DFT results

| Crystal | Theory | Result |
|---|---|---|
| pathway for AlH insertion into the H3Si-OH bond | CCSD(T) at the basis limit | E(separated reactants) − E(complex) 41.40 kJ mol⁻¹; insertion TS energy relative to isolated reactants 8.72 kJ mol⁻¹; Δ_rE -169.24 kJ mol⁻¹ |
| B-for-Si substitution at plane 3, site 1 (4-fold coordinated by Si) in a-Ti0.50Si0.50-on-Si contact sample 21 | r²SCAN (our DFT code, unrelaxed) | segregation energy ΔE_seg vs. bulk -0.354 eV; electron barrier height shift 0.641 eV |
| In-for-Si substitution at plane 4, site 4 (4-fold coordinated by Si) in a-Ti0.50Si0.50-on-Si contact sample 1 | r²SCAN (VASP, relaxed, spin orbit: False) | segregation energy ΔE_seg vs. bulk -0.684 eV; electron barrier height shift 0.528 eV; dopant-induced volume change 6.46 Å³ |
| As-for-Si substitution at plane 4, site 2 (4-fold coordinated by Si) in a-Ti0.50Si0.50-on-Si contact sample 11 | DFT (r2SCAN) | dopant-induced volume change 1.95 Å³; residual energy after dopant removal 0.00030 eV; magnitude of the residual volume change ΔV_res after dopant removal 0.12 Å³ |
| O/Ni(111) (ε = -2.5%) | HSE06 (VASP) | adsorption energy of atomic oxygen at 1/4 monolayer coverage -1.41 eV; differential adsorption energy of oxygen on going from 1/4 to 1/2 monolayer -1.06 eV; adsorption energy E_ads of the O added between 1/2 and 1 ML 1.51 eV; work-function change Δφ at 1/4 monolayer 2.07 eV |
| a Σ5(310) grain boundary in Cu with C in hole 1 and S for its roomy atom | LDA (SIESTA, on a learned potential's structure, single-ζ) | RA 1.155 fΩ m² |
| Se-for-Si substitution at plane 2, site 3 (4-fold coordinated by Si) in a-Ti0.33Si0.67-on-Si contact sample 1 | r²SCAN (VASP, relaxed) | segregation energy ΔE_seg vs. bulk -1.73 eV; electron barrier height shift -0.259 eV; dopant-induced volume change 10.2 Å³ |
| Si³⁺–O–Si⁴⁺ migration path of Ga across site 2 (Si(001)/SiO2 interface, model B, θ(Si–O–Si) = 125°) | r²SCAN (CP2K, on a learned potential's structure, mesh: 2) | formation energy with the atom's chemical potential taken in crystalline Si 3.42 eV; reaction energy of the hop -0.157 eV |
| Σ11(113) Rh grain boundary with P segregated to interstitial site 1 | DFT (r2SCAN) | mean segregation energy ΔE_seg per point defect -0.956 eV; specific grain-boundary energy -0.775 J m-2; grain boundary excess volume 0.917 Å; RA 0.506 fΩ m² |
| H3Si–Cl bond activation via SiHI insertion | r²SCAN (Psi4, basis: jun-cc-pV(Q+d)Z) | E(separated reactants) − E(complex) 22.70 kJ mol⁻¹; insertion TS energy relative to isolated reactants -5.40 kJ mol⁻¹ |
| N hopping along O-Si⁴⁺-S(for O) at a Si(111)/SiO2 interface, model A (around 1: Si-O-Si 117° and 117°) | PET-MAD (a learned potential) | reaction energy of the hop -2.20 eV; energy barrier for the hop 0.938 eV |
| Mo Σ5(310) GB with two S interstitials (sites 1 and 2) | PET-MAD (a learned potential) | mean segregation energy ΔE_seg per point defect -2.13 eV; grain boundary excess volume 1.78 Å |
| B-for-Si substitution in layer 4 of a-Ti0.33(Si,Ge)0.67/Si0.5Ge0.5 interface sample 4 (site 2, NN: 3 Ge + 1 Si) | PET-MAD (a learned potential, unrelaxed) | segregation energy ΔE_seg vs. bulk -0.0351 eV |
| O/Pt(111) (300 L O2 at 250 K) | r²SCAN (VASP) | differential O adsorption energy at the final coverage -1.16 eV; average E_ads of O -1.17 eV |
| a (10-11) grain boundary in Ru with O in hole 1 and O in hole 3, in a 2-fold cell | PET-MAD (a learned potential) | mean segregation energy ΔE_seg per point defect -0.272 eV; specific grain-boundary energy 0.0684 J m-2; grain boundary excess volume 0.602 Å |
| oxygen on Mo_ML/Re(0001) | the mean of r²SCAN and BEEF-vdW | adsorption energy of atomic oxygen at 1/4 monolayer coverage -4.36 eV; differential adsorption energy of oxygen on going from 1/4 to 1/2 monolayer -4.22 eV; adsorption energy E_ads of the O added between 1/2 and 1 ML -3.42 eV; work-function change Δφ at 1/4 monolayer 0.0027 eV; frequency of the oxygen vibration normal to the surface at 1/4 ML coverage 516 cm-1; energy to exchange the top two layers with adsorbed oxygen 0.48 eV/atom |
| Al hopping along Ge(for Si³⁺)-O-Si⁴⁺ at a Si(111)/SiO2 interface, model A (across 40: Si-O-Si 159°) | hybrid DFT (HSE06) | reaction energy of the hop 0.972 eV; energy barrier for the hop 1.55 eV |
| a Σ5(310) grain boundary in W with B in hole 1 | LDA (SIESTA, unrelaxed, basis: double-ζ polarised) | RA 1.420 fΩ m² |
| S-doped a-Ti0.50(Si,Ge)0.50/Si0.5Ge0.5 contact (sample 7, dopant on Ge site 2 in plane 1, with 2 Ge and 2 Si neighbors) | a tunnelling model on r²SCAN (VASP, relaxed) | base-10 logarithm of the contact resistivity in Ω·cm² -9.36 |
| Rh Σ7(111) twist GB + vacancy (small-volume site) | PET-MAD (a learned potential) | mean segregation energy ΔE_seg per point defect -0.666 eV; specific grain-boundary energy 1.10 J m-2; grain boundary excess volume 0.303 Å |
| oxygen on a monolayer of Ir on Ir on V(110) at -3.7% strain | PET-MAD (a learned potential) | adsorption energy of atomic oxygen at 1/4 monolayer coverage -4.82 eV; differential adsorption energy of oxygen on going from 1/4 to 1/2 monolayer -0.345 eV; adsorption energy E_ads of the O added between 1/2 and 1 ML -0.105 eV; frequency of the oxygen vibration normal to the surface at 1/4 ML coverage 502 cm-1 |
| Sb substituting for Ge in atomic layer 2 (site 7, coordinated by 1 Ti, 2 Ge and 1 Si) in wide sample 9 of the interface between Si0.5Ge0.5 and amorphous Ti0.50(Si,Ge)0.50 | r²SCAN (VASP, relaxed) | segregation energy ΔE_seg vs. bulk -1.30 eV; electron barrier height shift -0.147 eV; dopant-induced volume change 8.18 Å³ |
| a-Ti0.50Si0.50/Si contact sample #8 with Si-site Sb in the film (site #13, neighbors 6 × Ti, 1 × Si) | r²SCAN (VASP, relaxed) | segregation energy ΔE_seg vs. bulk -1.14 eV; electron barrier height shift -0.0189 eV; dopant-induced volume change 3.62 Å³ |
| a (10-13) grain boundary in Ru | LDA (VASP, on a learned potential's structure, mesh ang: 45) | specific grain-boundary energy 0.848 J m-2 |
| As migration along the O-Si⁴⁺-O path at a rough Si(001)/SiO2 interface (around site 27, Si-O-Si angles 156° and 132°) | PET-MAD (a learned potential) | formation energy with the atom's chemical potential taken in crystalline Si 4.02 eV; energy barrier for the hop 1.31 eV |
| Mo Σ11(332) GB co-doped with C (interstitial site 3 plus loose substitutional site) and O (tight substitutional site) | LDA (SIESTA, unrelaxed, minimal basis) | RA 0.8663 fΩ m² |
| oxygen on Ni_ML/Ru(0001) | BEEF-vdW (Quantum ESPRESSO) | adsorption energy of atomic oxygen at 1/4 monolayer coverage -2.47 eV; differential adsorption energy of oxygen on going from 1/4 to 1/2 monolayer -1.60 eV; adsorption energy E_ads of the O added between 1/2 and 1 ML -0.501 eV; work-function change Δφ at 1/4 monolayer 0.75 eV; frequency of the oxygen vibration normal to the surface at 1/4 ML coverage 393 cm-1 |
| B hopping along O-Si⁴⁺-O in amorphous SiO2 with an oxygen vacancy (around 63: Si-O-Si 127° and 147°) | PET-MAD (a learned potential) | reaction energy of the hop -1.31 eV; energy barrier for the hop 1.38 eV |
| Sb-for-Si substitution at plane 2, site 4 (4-fold coordinated by Si) in a-Pt0.50Si0.50-on-Si contact sample 2 | PET-MAD (a learned potential, unrelaxed) | segregation energy ΔE_seg vs. bulk -0.301 eV |
| Σ9(221) Cu with C_i at GB site 1 and C_Cu at the loose GB site | PET-MAD (a learned potential) | mean segregation energy ΔE_seg per point defect -1.21 eV; specific grain-boundary energy -1.15 J m-2; grain boundary excess volume 0.940 Å |
| Mo Σ9(114) GB with two C interstitials (sites 1 and 2) and one substitutional C atom (compressed site) | PET-MAD (a learned potential) | mean segregation energy ΔE_seg per point defect -1.47 eV; specific grain-boundary energy -1.50 J m-2; grain boundary excess volume 1.16 Å |
| Cu Σ17(410) GB (form II) | LDA (VASP, on a learned potential's structure) | specific grain-boundary energy 1.39 J m-2 |